Calculated properties

r2SCAN+rVV10 predicts that zinc blende GaN with Ca on 12.5% of the cation sites and Sn on 12.5% of the cation sites (stress-free, one quasi-random Ga36Ca6Sn6N48 cell) has an effective number of nearest neighbors of Ga of 3.9, a mean bond length at Ga sites of 1.959 angstrom, an effective number of nearest neighbors of Sn of 4.0, a mean bond length at Sn sites of 2.060 angstrom, an effective number of nearest neighbors of Ca of 4.0 and a mean bond length at Ca sites of 2.257 angstrom.
r2SCAN+rVV10 predicts that monoclinic (P21/c) Hf0.25Zr0.75O2 with Ga on 12.5% of the cation sites and compensating vacancies on 3.12% of the O sites (stress-free, one quasi-random Zr21Hf7Ga4O62 cell) has an effective number of nearest neighbors of Ga of 5.0, a mean bond length at Ga sites of 1.958 angstrom, an effective number of nearest neighbors of Zr of 6.4, a mean bond length at Zr sites of 2.127 angstrom, an effective number of nearest neighbors of Hf of 6.6 and a mean bond length at Hf sites of 2.121 angstrom.